First-principles data

compound  space group  method  result
cubic RuUKO6  F-43m  DFT (r2SCAN)  ρ_calc 6.10 g/cm^3; ΔE vs. competing phases 78 meV atom⁻¹; crystal binding energy relative to isolated atoms 5.50 eV per atom
rhombohedral Ti2CO2  R-3m  r2SCAN+rVV10  E_form -2.29 eV per atom
orthorhombic Cr2CsF6  Imma  r2SCAN+U  E_form -3.00 eV per atom
cubic Rh2FeSc  Fm-3m  DFT (r2SCAN)  E_form -0.61 eV per atom